DFT results

Crystal & Space group & Case & Method & Remark & Result \\
\hline
ordered Ti$_{3}$Te$_{0.5}$Se$_{0.5}$ & No. 200 & - & SG4 & - & formation energy -0.5 eV per atom \\
TaS2 & - & As substituting for S in a sheet, 12.5% As & r2SCAN & - & height between the outermost atoms 3.363 Å; mean distance from the doped site to its 3 nearest neighbours 2.591 Å; change in area per atom 0.952 % \\
iron germanide Fe$_{2}$Ge & No. 139 & (100) facet, thickness t = 7.6 Å & HISS & - & density of states within about 0.2 eV of the Fermi level 0.216 states/eV per atom; spin polarisation near the Fermi level -10.35 %; largest spin moment on one atom 3.136 μB \\
Co2Pt2Ni3 & R-3m & (11-20) surface, 6.5 Å film & r2SCAN & - & surface energy 2.1 J/m² \\
chromium zirconium sulfide Cr$_{2}$ZrS$_{4}$ & - & thin film exposing the (001) face, ca. 11 Å thick, in the ordered crystal's own setting, outermost S sites occupied by O & PBEsol+DMFT & - & largest lasting moment of a d shell in the paramagnet 3.521 μB; largest instantaneous moment of a d shell 3.734 μB \\
Mg$_{4}$CdHgZn$_{2}$Se$_{8}$ & No. 6 & - & r2SCAN50 & doubtful: it includes the strain energy of another functional's geometry & energy of mixing from Mg2HgZnSe4 and Mg2CdZnSe4 in the R3m structure -0.010 meV/atom \\
ordered Zr$_{0.75}$Ti$_{0.25}$S$_{2}$ & No. 166 & - & HSE06+D3 & - & volume 23 Å³ per atom \\
intermetallic MnPdAl$_{2}$(110) surface & No. 123 & thickness t = 8.0 Å & TM & - & density of states within about 0.2 eV of the Fermi level 0.483 states/eV per atom; spin polarisation near the Fermi level -21.45 %; largest spin moment on one atom 3.107 μB \\
Ba$_{2}$GeNAs & No. 11 & - & r2SCAN & - & theoretical smallest direct gap 0.385 eV \\
intermetallic Ti$_{2}$ZnSn & No. 123 & Al-on-Sn substitution, 1 out of 8 & SOGGA11 & - & density of states within about 0.4 eV of the Fermi level 0.884 states/eV per atom \\
lutetium copper oxide LuCuO$_{2}$ & No. 166 & - & PBEsol & doubtful & hole mass (harmonic mean over directions) 1.382 m_e \\
Ga$_{4}$NPAs$_{2}$ & No. 121 & Ge-on-Ga substitution, 1 out of 16 & r2SCAN & doubtful & substitution energy 1.5 eV \\
Ti3Co5B2 & P4/mbm & neutral C interstitial, 40-atom cell & HISS & - & density of states within about 0.4 eV of the Fermi level 0.232 states/eV per atom \\
potassium sodium mercury bromide KNaHg$_{2}$Br$_{6}$ & No. 148 & (11$\bar{2}$0) facet, thickness t = 10.7 Å & HSE06 & - & ionization energy 7.5 eV \\
GaGeSe & No. 166 & 2D sheet, thickness 1 layer & r2SCAN+rVV10 & - & electron affinity 4.2 eV \\
ordered Zr$_{0.75}$Ti$_{0.25}$N & No. 12 & O-on-N substitution (next to 2 Ti and 4 Zr), dopant: O, 12.5% & PBEsol+DMFT & - & largest lasting moment of a d shell in the paramagnet 0.107 μB; largest instantaneous moment of a d shell 1.437 μB \\
intermetallic YCo$_{3}$Ga$_{2}$ & No. 191 & Ti-on-Y substitution (6-fold site), 1 out of 6 & PBEsol & - & density of states within about 0.4 eV of the Fermi level 1.058 states/eV per atom; spin polarisation near the Fermi level -23.64 %; net spin moment of the cell 4.706 μB; largest spin moment on one atom 0.879 μB \\
intermetallic Ti$_{2}$Rh$_{3}$ & No. 139 & - & PET-OMAD-S (machine-learned potential) & - & shear modulus (Hill average) 44.13 GPa; Young's modulus (Hill average) 123.2 GPa; elastic constant C11 233.1 GPa; elastic constant C12 213.4 GPa; elastic constant C13 154.6 GPa; elastic constant C33 259.5 GPa \\
ε-indium monoselenide & No. 187 & Mn-on-In substitution (site 1 of 2), 1 out of 16 & r2SCAN+D3(BJ) & - & substitution energy 0.4 eV \\
lithium scandium titanium oxide LiScTi$_{2}$O$_{6}$ & No. 26 & Pb-on-Li substitution, 1 out of 4 & PET-OMat-S (machine-learned potential) & - & substitution energy 3.5 eV \\
intermetallic ScTi$_{2}$Al$_{4}$ & No. 139 & neutral Ti on the Sc site, 28-atom supercell & LDA & - & density of states within about 0.4 eV of the Fermi level 0.912 states/eV per atom \\
intermetallic YNiIn & No. 157 & Ti-on-Y substitution, 1 out of 9 & HSE06 & - & substitution energy 1.2 eV \\
Sr$_{2}$Bi$_{2}$O$_{2}$S$_{3}$ & No. 12 & - & HSE06 & - & theoretical band gap 2.1 eV \\
RbPS$_{3}$ & No. 71 & Sn-on-P substitution, 1 out of 8 & PBE0 & doubtful & net spin moment of the cell 1 μB \\